Task: estimate the PET-OMat-S (machine-learned potential) result for tetragonal Cu$_2$KSe$_2$ in I4/mmm, no. 139.
Answer: wavenumber of the lowest-lying optical phonon at the Brillouin zone centre (negative if imaginary) 58.28 cm⁻¹

Task: estimate the vdW-DF2 result for rhombohedral TaTe$_2$ in R$\bar{3}$m, no. 166.
Answer: wavenumber of the lowest-lying optical phonon at the Brillouin zone centre (negative if imaginary) 100.4 cm⁻¹

Q: What does PBEsol give for GeSi3 in P-6m2 (+1.5% biaxial strain in the (11-20) plane, other dimensions held)?
A: The wavenumber of the lowest-lying optical phonon at the Brillouin zone centre (negative if imaginary) is 66.93 cm⁻¹.

Q: What does PBEsol give for a freestanding sheet of HfSSe (uniaxially strained by +1.6% along a shortest lattice vector)?
A: The wavenumber of the lowest-lying optical phonon at the Brillouin zone centre (negative if imaginary) is 105.8 cm⁻¹.

Q: What does vdW-DF-cx give for rhombohedral NbTaC$_2$ in R$\bar{3}$m, no. 166?
A: The wavenumber of the lowest-lying optical phonon at the Brillouin zone centre (negative if imaginary) is 104.8 cm⁻¹.

Task: estimate the PET-OMat-S (machine-learned potential) result for HfNiSi in F-43m (+1.5% uniaxial strain along [001]).
Answer: wavenumber of the lowest-lying optical phonon at the Brillouin zone centre (negative if imaginary) 235.1 cm⁻¹

Task: estimate the PBEsol result for hexagonal WN$_2$ in P$\bar{6}$m2, no. 187 (-1% [1$\bar{1}$00] uniaxial strain).
Answer: wavenumber of the lowest-lying optical phonon at the Brillouin zone centre (negative if imaginary) 563.5 cm⁻¹, orientationally averaged electronic relative permittivity ε$_r$,∞ 13.63 and static refractive index n(0) averaged over directions 3.692

Q: What does PET-OMat-S (machine-learned potential) give for Tl2ClBr in R-3m?
A: The wavenumber of the lowest-lying optical phonon at the Brillouin zone centre (negative if imaginary) is 27.97 cm⁻¹.